First-principles data

Within RPBE//rev-vdW-DF2, CH3OH adsorbed on Al-terminated NiAl(100) (remark: the same calculation in rev-vdW-DF2 missed its lab check on binding energies) is found to have a G_ads (harmonic), 10 Pa, 200 °C of 0.67 eV, a G_ads (harmonic), 10 Pa, 300 °C of 0.91 eV and a G_ads (harmonic), 10 Pa, 400 °C of 1.14 eV.
the cyclic adsorbate cyclo[CH2CH2CH2CH2CH2CH2CHCH] on a Rh(100) slab was studied in optB88-vdW//rev-vdW-DF2 (remark: the same calculation in rev-vdW-DF2 missed its lab check on binding energies), where its G_ads (harmonic), 10 Pa, 200 °C equals -0.52 eV, its G_ads (harmonic), 10 Pa, 300 °C equals -0.24 eV and its G_ads (harmonic), 10 Pa, 400 °C equals 0.04 eV.
AlH3 adsorbed on Al/Ru-terminated RuAl(110) was studied in RPBE//rev-vdW-DF2 (remark: the same calculation in rev-vdW-DF2 missed its lab check on binding energies), where its G_ads (harmonic), 10 Pa, 200 °C equals -2.22 eV, its G_ads (harmonic), 10 Pa, 300 °C equals -1.99 eV and its G_ads (harmonic), 10 Pa, 400 °C equals -1.76 eV.
Within optB88-vdW//rev-vdW-DF2, CH3CHCH2 adsorbed on Al-terminated Ni2Al3(10-11) (remark: the same calculation in rev-vdW-DF2 missed its lab check on binding energies) is found to have a G_ads (harmonic), 10 Pa, 200 °C of -0.34 eV, a G_ads (harmonic), 10 Pa, 300 °C of -0.07 eV and a G_ads (harmonic), 10 Pa, 400 °C of 0.19 eV.
Cu(P(CH3)3)Cp adsorbed on Al/Cu-terminated η2-CuAl(001) (axes b < c < a) was studied in r2SCAN+rVV10//rev-vdW-DF2 (remark: the same calculation in rev-vdW-DF2 missed its lab check on binding energies), where its G_ads (harmonic), 10 Pa, 200 °C equals -0.61 eV, its G_ads (harmonic), 10 Pa, 300 °C equals -0.33 eV and its G_ads (harmonic), 10 Pa, 400 °C equals -0.04 eV.
vtms adsorbed on Al/Cu-terminated θ-CuAl2(101) (vtms: vinyltrimethylsilane, SiC5H12) was studied in r2SCAN+rVV10//rev-vdW-DF2 (remark: the same calculation in rev-vdW-DF2 missed its lab check on binding energies), where its G_ads (harmonic), 10 Pa, 200 °C equals 0.33 eV, its G_ads (harmonic), 10 Pa, 300 °C equals 0.61 eV and its G_ads (harmonic), 10 Pa, 400 °C equals 0.89 eV.
Within rev-vdW-DF2, single-atom F adsorbate on the Ir(100) facet (remark: this method missed its lab check on binding energies) is found to have a G_ads (harmonic), 10 Pa, 200 °C of -2.87 eV, a G_ads (harmonic), 10 Pa, 300 °C of -2.66 eV and a G_ads (harmonic), 10 Pa, 400 °C of -2.46 eV.
Within rev-vdW-DF2, Al(N(CH3)2)(C2H5)2 adsorbed on Al-terminated D023-ZrAl3(110) (remark: this method missed its lab check on binding energies; some starts fell apart, so it may be short-lived) is found to have a G_ads (harmonic), 10 Pa, 200 °C of -0.58 eV, a G_ads (harmonic), 10 Pa, 300 °C of -0.26 eV and a G_ads (harmonic), 10 Pa, 400 °C of 0.05 eV.